Simulation summary

Within PBEsol, the (100) surface of Nb4Au [C2/m] (20.2 Å film) is found to have a density of electronic states g(E) within roughly 0.2 eV on either side of the Fermi level of 1.073 states/eV per atom. Within r2SCAN, a (001) slab of Cr2 Hf1 N5 Zr2 [C2/m, no. 12] (d_slab = 9.8 Å) is found to have a density of electronic states g(E) within roughly 0.2 eV on either side of the Fermi level of 0.260 states/eV per atom and a spin polarization near E_F of 3.44 %.